compound; space group; system; theory; remark; result; experimental value
Pt3Al; I4/mcm; (101) surface, 4.5 Å film; PET-MAD-S 1.6 (machine-learned potential); -; E_surf 1.73 J m-2; -
MgCdSSe (11-20) surface; P3m1; 6.3 Å slab; r2SCAN; -; E_surf 0.49 J m-2; -
TiNbN2; P3m1; -; SevenNet-l3i5 (machine-learned potential); -; "Hill-averaged shear modulus G_H 39.74 GPa; E_VRH 111.9 GPa; c11 253.8 GPa; c12 168.7 GPa; c13 180.8 GPa; c33 247.4 GPa"; -
Ga4AlAs5; I-4; neutral vacancy on the Al sublattice, relative to the pure elements, supercell of 40 atoms; SevenNet-0 (machine-learned potential); -; formation energy 2.27 eV; -
Hg (11-20) surface; P6/mmm; 8.4 Å slab; PBE; -; "mean distance to the closest neighbouring atom 3.312 Å; vertical distance between the film's topmost and bottommost nuclei 6.063 Å; shortest nearest-neighbor distance 3.312 Å"; -
Cs2SnBr2I4; Imm2; (110) surface, 13.7 Å film; HSE06@PBE; -; valence band maximum below the vacuum level 6.45 eV; -
Ge3N4; I-43d; -; PBE; -; "calculated widest gap in the density of states around E_F 1.911 eV; calculated ε(lowest unoccupied) − ε(highest occupied) 1.911 eV"; -
hcp Ag (10-10) surface; P63/mmc; 14.9 Å slab; PBEsol; doubtful; density of states within about 0.2 eV of the Fermi energy 0.264 states/eV per atom; -
Ti8C5; R-3m; C-site B (site 2 of 3), 1 out of 10; PBEsol; -; "lattice parameter along the a axis 6.109 Å; cell length c 14.75 Å; average of the 6 shortest interatomic distances from the doping site 2.199 Å; relative change in volume per atom 1.285 %"; -
WGe2 (100) surface; I4/mmm; 8.4 Å slab; PBE; -; E_vac − E_F 4.68 eV; -
double perovskite LiLa2RuO6 (010) surface; -; 11.6 Å slab; optB88-vdW; not the ground state; conduction band minimum below the vacuum level 4.80 eV; -
YScNb2O8; P2; -; SevenNet-0+D3(BJ) (machine-learned potential); -; volume 12.3 A^3/atom; -
β-Sn (100) surface; -; 8.7 Å slab; PET-OMat-S (machine-learned potential); -; E_surf 0.36 J m-2; Sn (I41/amd): mean surface energy 0.685 J/m² (at the melting point)
fcc Al (110) surface; -; 17.0 Å slab; rSCAN; doubtful; density of states within about 0.2 eV of the Fermi energy 0.480 states/eV per atom; -
CSi3; R3m; -; PET-OMat-S (machine-learned potential); -; volume 14.8 A^3/atom; -
TiTa (010) surface; Cmmm; 11.5 Å slab; PBEsol; -; E_vac − E_F 4.66 eV; -
MgSnSb2; R3m; Sn-site Bi, 1 out of 7; PBEsol; -; ΔE_sub 0.49 eV; -
BSb; F-43m; (110) surface, 7.5 Å film; RPBE; -; valence band maximum below the vacuum level 4.72 eV; -
GaAl2P3 (010) surface; Imm2; 5.8 Å slab; HSE06@PBE; -; valence band maximum below the vacuum level 5.98 eV; -
Pb2TeS (110) surface; P4/mmm; 12.6 Å slab; rev-vdW-DF2; -; calculated E_g^dir 0.523 eV; -
rhombohedral AlF3; -; neutral vacancy on the Al sublattice, calculated in a cell of 32 atoms; PBE; -; "average outward displacement of the defect's nearest neighbors -0.038 Å; largest displacement magnitude among host-lattice atoms 0.244 Å"; -
HfZrTiN3; P3m1; -; PBEsol; -; "lattice parameter along the a axis 3.140 Å; cell length c 7.638 Å"; -
Fe2Ni (10-10) surface; P-3m1; 13.5 Å slab; PW91; -; E_vac − E_F 3.97 eV; -
MgInPO5; P21/c; -; RPBE; doubtful: it includes the strain energy of another functional's geometry; formation enthalpy -2.04 eV atom⁻¹; -